Within PBE, In2AlAs3 (space group I-4m2) is found to have a crystallographic density D_x of 4.863 g/cm3, an average nearest-neighbor distance of 2.586 Å and an average distance between Al and its 4 nearest neighbours of 2.517 Å.

A nanosheet of antimony telluride (Sb2Te3) (space group Pnma, no. 62) (2 monolayers) was studied in HSE06@PBE, where its calculated electronic band gap equals 0.84 eV. Experimentally, bulk Sb2Te3 (R-3m) has a band gap of 0.3 eV (300 K).

A sheet of WVS4 (space group C2/m) (2 layers) was studied in optB88-vdW, where its work function φ equals 6.12 eV.

Within PBEsol, a (11-20)-oriented surface of zinc silicon phosphide (ZnSiP2) (space group R3m, no. 160) (7.5 Å thick film) is found to have a specific surface energy of 0.69 J m⁻².